First-principles data

When interstitial Fe in monoclinic HfO2 (P21/c) (charge +2, spin 2, about Ci symmetry, nucleus: Hf with 7 O at 2.04 to 2.24 Å and 1 Fe at 2.54 Å, 2.54 Å from the atom with the most spin, mean of 2 alike) is calculated with PBEsol on HSE06 geometries (remark: hardly checked against measurements for such a metal; the isotropic part lacks core polarization), the isotropic hyperfine coupling constant of ¹⁷⁷Hf is -3.55 MHz and the axial part (A∥ − A_iso)/2 of the ¹⁷⁷Hf hyperfine tensor is -0.28 MHz.